GaN, fluorine atom occupying a nitrogen lattice site next to a lithium atom occupying a gallium lattice site, charge +1, spin 1/2, about Cs symmetry, nucleus: Ga with 4 N at 1.93 to 1.94 Å, 1.94 Å from the atom with the most spin / r²SCAN on HSE06 geometries (remark: the isotropic part lacks core polarization; in a test radical the isotropic part was over 25% off the all-electron value) / isotropic hf interaction constant a of ⁶⁹Ga: -104 MHz / axial hyperfine coupling constant b of ⁶⁹Ga (with A∥ = a + 2b): 1.43 MHz